## GaBNP [P-6m2]
optB88-vdW results
volume: 15.6 Å³ per atom